| Compound | Space group | Case | Method | Remark | Result |
|---|---|---|---|---|---|
| tetragonal Sr3CaFe4O12 | P4/mmm | substitutional zinc impurity at the iron site, 1 in 8 | PBEsol+DMFT | - | largest persistent d-electron local moment in the paramagnet 3.766 Bohr magnetons; maximum instantaneous local moment of a d shell 3.922 Bohr magnetons |
| hexagonal Ag3Zn3Al | P63/m | (0001) surface, 11.1 Å film | BEEF-vdW | doubtful: it includes the strain energy of another functional's geometry | specific surface energy 0.67 J m⁻² |